r2SCAN meta-GGA run on non-crystalline In-Ga oxide of metal composition In:Ga = 1:1, Ga atom (neighbours O at 1.79, 1.84 and 1.85 Å; H at 1.60 Å; nearest metal Ga at 2.98 Å; 1.6 Å from the defect) at an O vacancy holding one H (charge +1; as H on metal; the missing O was bonded to 2 In and 1 Ga; nearest metals Ga at 1.7 Å, In at 2.1 Å, In at 2.8 Å, Ga at 3.1 Å and Ga at 3.2 Å) (remark: such values missed their lab check; a learned potential made the glass) finished: nuclear quadrupole coupling constant C_Q of ⁷¹Ga = 7.0 MHz, ηQ = 0.50
LAK on r2SCAN geometries run on non-crystalline In-Ga oxide of metal composition In:Ga = 1:2, Ga atom (bonded to 5 O; 2.08 Å from the defect) at an O vacancy holding one H (charge +1; as H on metal; the missing O was bonded to 1 In and 3 Ga; nearest metals Ga at 2.1 Å, Ga at 2.1 Å, In at 2.2 Å, Ga at 2.4 Å and Ga at 3.2 Å) (remark: such values missed their lab check; a learned potential made the glass) finished: nuclear quadrupole coupling constant C_Q of ⁷¹Ga = 13.3 MHz
r2SCAN meta-GGA run on a-InGaZnO₄ (low density, 5.24 g/cc), Ga atom (bonded to 4 O; 3.77 Å from the defect) at an O vacancy holding one H (charge -1; as H on metal; the missing O was bonded to 1 In, 1 Ga and 1 Zn; nearest metals Zn at 1.6 Å, Ga at 2.1 Å, In at 2.7 Å, In at 3.6 Å and In at 3.7 Å) (remark: such values missed their lab check; a learned potential made the glass; metals trap two of the electrons, and in HSE06 such forms are almost never as stable as charge +1; includes a lasting rearrangement of the glass) finished: nuclear quadrupole coupling constant C_Q of ⁷¹Ga = -14.9 MHz, ηQ = 0.82
HSE06 on r2SCAN geometries run on amorphous multicomponent oxide with In, Ga and Zn cations in a mole ratio of 1:3:6, Ga atom (bonded to 5 O at 1.82 to 2.06 Å), quenched structure 4, no defects (remark: such values missed their lab check; a learned potential made the glass) finished: nuclear quadrupole coupling constant C_Q of ⁷¹Ga = -11.5 MHz
LAK on r2SCAN geometries run on amorphous In-Ga-Zn oxide (In:Ga:Zn = 4:2:3), Ga atom (bonded to 4 O; 2.96 Å from the defect) at interstitial H (charge +1; as a hydroxyl; nearest metals Zn at 2.4 Å, In at 2.5 Å, Zn at 2.6 Å, In at 2.7 Å and Ga at 3.0 Å) (remark: such values missed their lab check; a learned potential made the glass; the sign means little, as η is near 1) finished: nuclear quadrupole coupling constant C_Q of ⁷¹Ga = 12.9 MHz
LAK on r2SCAN geometries run on non-crystalline Ga₂O₃, Ga atom (bonded to 5 O; 2.91 Å from the defect) at an O vacancy holding one H (charge -1; as H on metal; the missing O was bonded to 3 Ga; nearest metals Ga at 1.3 Å, Ga at 1.6 Å, Ga at 2.6 Å, Ga at 3.5 Å and Ga at 3.5 Å) (remark: such values missed their lab check; a learned potential made the glass; metals trap two of the electrons, and in HSE06 such forms are almost never as stable as charge +1) finished: nuclear quadrupole coupling constant C_Q of ⁷¹Ga = 19.9 MHz
LAK on r2SCAN geometries run on amorphous multicomponent oxide with In, Ga and Zn cations in a mole ratio of 1:1:4, Ga atom (bonded to 4 O at 1.79 to 1.87 Å), quenched structure 1, no defects (remark: such values missed their lab check; a learned potential made the glass) finished: nuclear quadrupole coupling constant C_Q of ⁷¹Ga = -13.6 MHz
HSE06 on r2SCAN geometries run on amorphous multicomponent oxide with In, Ga and Zn cations in a mole ratio of 2:2:1, Ga atom (bonded to 5 O; 3.71 Å from the defect) at interstitial H (charge +1; as a hydroxyl; nearest metals Ga at 2.3 Å, Ga at 2.5 Å, Zn at 2.6 Å, In at 2.7 Å and Zn at 3.2 Å) (remark: such values missed their lab check; a learned potential made the glass) finished: nuclear quadrupole coupling constant C_Q of ⁷¹Ga = 17.1 MHz
r2SCAN meta-GGA run on amorphous multicomponent oxide with In, Ga and Zn cations in a mole ratio of 1:1:2, Ga atom (bonded to 4 O; 3.51 Å from the defect) at interstitial H (charge -1; as H on metal; nearest metals Zn at 1.7 Å, Zn at 1.9 Å, In at 2.2 Å, Zn at 2.7 Å and Ga at 3.5 Å) (remark: such values missed their lab check; a learned potential made the glass; usually not the lowest form at this charge) finished: nuclear quadrupole coupling constant C_Q of ⁷¹Ga = 16.3 MHz, ηQ = 0.28
LAK on r2SCAN geometries run on amorphous multicomponent oxide with In, Ga and Zn cations in a mole ratio of 10:1:1, Ga atom (bonded to 4 O at 1.80 to 1.88 Å) (the lower in coupling of 2 such), quenched structure 4, no defects (remark: such values missed their lab check; a learned potential made the glass) finished: nuclear quadrupole coupling constant C_Q of ⁷¹Ga = -14.1 MHz
HSE06 on r2SCAN geometries run on non-crystalline Ga-Zn oxide of metal composition Ga:Zn = 5:1, Ga atom (bonded to 4 O; 3.35 Å from the defect) at an O vacancy (charge 0; the missing O was bonded to 2 Ga and 1 Zn; nearest metals Ga at 1.6 Å, Ga at 1.8 Å, Zn at 2.5 Å, Ga at 3.0 Å and Ga at 3.3 Å) (remark: such values missed their lab check; a learned potential made the glass) finished: nuclear quadrupole coupling constant C_Q of ⁷¹Ga = 25.8 MHz
LAK on r2SCAN geometries run on amorphous In-Ga-Zn oxide (In:Ga:Zn = 1:3:2), Ga atom (bonded to 4 O; 2.64 Å from the defect) at an O vacancy (charge +2; the missing O was bonded to 1 In and 3 Ga; nearest metals Ga at 2.2 Å, In at 2.3 Å, Ga at 2.5 Å, Ga at 2.6 Å and Ga at 3.0 Å) (remark: such values missed their lab check; a learned potential made the glass) finished: nuclear quadrupole coupling constant C_Q of ⁷¹Ga = 30.1 MHz
r2SCAN meta-GGA run on amorphous multicomponent oxide with In, Ga and Zn cations in a mole ratio of 3:1:2, Ga atom (bonded to 4 O; 3.04 Å from the defect) at an O vacancy holding two H (charge +2; as one H on metal and a hydroxyl; the missing O was bonded to 2 In and 1 Ga; nearest metals Ga at 1.8 Å, In at 2.2 Å, In at 2.4 Å, Ga at 3.4 Å and Zn at 3.5 Å) (remark: such values missed their lab check; a learned potential made the glass) finished: nuclear quadrupole coupling constant C_Q of ⁷¹Ga = -17.1 MHz, ηQ = 0.64
HSE06 on r2SCAN geometries run on amorphous multicomponent oxide with In, Ga and Zn cations in a mole ratio of 1:2:1, Ga atom (bonded to 5 O; 2.42 Å from the defect) at interstitial H (charge -1; as a hydroxyl; nearest metals Ga at 2.4 Å, Zn at 2.5 Å, Zn at 2.5 Å, In at 2.6 Å and Ga at 2.8 Å) (remark: such values missed their lab check; a learned potential made the glass; metals trap two of the electrons, and in HSE06 such forms are almost never as stable as charge +1) finished: nuclear quadrupole coupling constant C_Q of ⁷¹Ga = -12.6 MHz
HSE06 on r2SCAN geometries run on amorphous multicomponent oxide with In, Ga and Zn cations in a mole ratio of 2:1:2, Ga atom (bonded to 4 O; 3.35 Å from the defect) at interstitial H (charge -1; as H on metal; nearest metals Zn at 1.6 Å, Zn at 1.7 Å, Ga at 2.8 Å, Zn at 3.3 Å and Ga at 3.3 Å) (remark: such values missed their lab check; a learned potential made the glass; usually not the lowest form at this charge; the sign means little, as η is near 1) finished: nuclear quadrupole coupling constant C_Q of ⁷¹Ga = -12.6 MHz
HSE06 on r2SCAN geometries run on amorphous Ga-Zn oxide (Ga:Zn = 1:2), Ga atom (neighbours O at 1.80, 1.85, 1.85 and 1.87 Å; nearest metal Ga at 2.93 Å; 3.14 Å from the defect) at interstitial H (charge +1; as a hydroxyl; nearest metals Zn at 2.3 Å, Ga at 2.4 Å, Ga at 2.8 Å, Zn at 3.0 Å and Zn at 3.1 Å) (remark: such values missed their lab check; a learned potential made the glass; includes a lasting rearrangement of the glass; the sign means little, as η is near 1) finished: nuclear quadrupole coupling constant C_Q of ⁷¹Ga = 9.8 MHz, ηQ = 0.90
r2SCAN with semicore states run on amorphous multicomponent oxide with In, Ga and Zn cations in a mole ratio of 2:3:1, Ga atom (bonded to 4 O at 1.82 to 1.88 Å) (the lower in coupling of 2 such), quenched structure 1, no defects (remark: such values missed their lab check; a learned potential made the glass) finished: nuclear quadrupole coupling constant C_Q of ⁷¹Ga = -11.5 MHz
r2SCAN meta-GGA run on amorphous multicomponent oxide with In, Ga and Zn cations in a mole ratio of 2:1:1, Ga atom (bonded to 5 O at 1.86 to 2.11 Å), quenched structure 2, no defects (remark: such values missed their lab check; a learned potential made the glass) finished: nuclear quadrupole coupling constant C_Q of ⁷¹Ga = -15.4 MHz, ηQ = 0.40
HSE06 on r2SCAN geometries run on non-crystalline Ga-Zn oxide of metal composition Ga:Zn = 2:1, Ga atom (with a share of the trapped electrons; neighbours O at 1.84, 1.88 and 2.00 Å; nearest metal Zn at 2.49 Å; 2.49 Å from the defect) at interstitial H (charge -1; as a hydroxyl; nearest metals Ga at 2.5 Å, Ga at 2.5 Å, Zn at 2.6 Å, Zn at 2.7 Å and Ga at 3.1 Å) (remark: such values missed their lab check; a learned potential made the glass; metals trap two of the electrons, and in HSE06 such forms are almost never as stable as charge +1; includes a lasting rearrangement of the glass) finished: nuclear quadrupole coupling constant C_Q of ⁷¹Ga = 23.9 MHz, ηQ = 0.36
r2SCAN meta-GGA run on amorphous In-Ga-Zn oxide (In:Ga:Zn = 3:2:1), Ga atom (bonded to 4 O; 2.60 Å from the defect) at interstitial H (charge -1; as a hydroxyl; nearest metals Ga at 2.3 Å, Zn at 2.5 Å, Ga at 2.6 Å, In at 2.8 Å and In at 2.8 Å) (remark: such values missed their lab check; a learned potential made the glass; metals trap two of the electrons, and in HSE06 such forms are almost never as stable as charge +1; includes a lasting rearrangement of the glass) finished: nuclear quadrupole coupling constant C_Q of ⁷¹Ga = -20.3 MHz, ηQ = 0.56
r2SCAN with semicore states run on non-crystalline In-Ga oxide of metal composition In:Ga = 1:5, Ga atom (bonded to 5 O at 1.84 to 2.25 Å), quenched structure 2, no defects (remark: such values missed their lab check; a learned potential made the glass) finished: nuclear quadrupole coupling constant C_Q of ⁷¹Ga = -21.1 MHz